DFT results

Crystal	Theory	Remark	Result
tetragonal zirconia(101) on top of Ca4P2O(110)	r²SCAN+rVV10	-	work of separation 0.682 J/m²; shortest distance across 2.31 Å; interface dipole 1.06 eV
K(110) on W-ended WC(0001) (tungsten carbide structure)	r²SCAN+rVV10	-	work of separation 1.23 J/m²; work of adhesion (at most twice the metal's surface energy) 0.265 J/m²; contact angle 0 degrees; spacing 3.18 Å
hexagonal cadmium sulfide (10-10) on top of lanthanum fluorosulfide (001)	r²SCAN+rVV10	-	work of separation 0.549 J/m²; shortest distance across 2.67 Å; interface dipole 0.415 eV
AlGaN (37.5% Al)/AlGaN (25% Al) heterojunction, strained to GaN (0001)	HSE06 + spin-orbit coupling	-	electron barrier from the first layer into the second -0.142 eV; computed first layer's gap 3.88 eV; computed second layer's gap 3.68 eV
potassium niobate/Ba0.5Pb0.5TiO3 heterojunction, strained to K0.5Na0.5TaO3 (001)	a dielectric-dependent hybrid + spin-orbit coupling	-	hole barrier from the first layer into the second -0.854 eV; computed first layer's gap 2.96 eV; computed second layer's gap 2.52 eV
cobalt(10-10)/1L zirconium diselenide	r²SCAN+rVV10	-	unrelaxed work of separation 1.39 J/m²; spacing 1.88 Å; work function of the contact 4.80 eV; change of vacuum level on adding the sheet 0.164 eV
hafnium disulfide (0001) on top of bismuth selenide (0001)	r²SCAN+rVV10	-	work of separation 0.239 J/m²; shortest distance across 3.46 Å; interface dipole 0.0692 eV
Zr2Ni(110) on top of calcium fluoride (111)	r²SCAN+rVV10	this method failed a lab check: work of separation	work of separation 0.968 J/m²